Calculated properties

Ni<sub>4</sub>CoY<sub>2</sub>Ge<sub>3</sub> (No. 115), Al at the Ge position (5-fold site), 1/9 substitution; PBEsol+DMFT; largest lasting moment of a d shell in the paramagnet 1.340 μB; largest instantaneous moment of a d shell 1.758 μB